DFT results

ZnMg3S3O (space group #38) by DFT-PBEsol (remark: doubtful: the cell and its end members may not have kept one structure) -> formation energy referenced to the Cmmm phases of Mg3ZnO4 and Mg3ZnS4 42.66 meV per atom